Calculations on SiHMe3 adsorbed on α-quartz SiO2(0001) with 9.7 geminal silanols per nm² (intact molecule, surface coverage 0.70 nm^-2) with RPBE-D3//r2SCAN+rVV10 (remark: the same calculation in r2SCAN+rVV10 missed its lab check) yield an adsorption energy, negative when adsorption is favourable of -0.35 eV.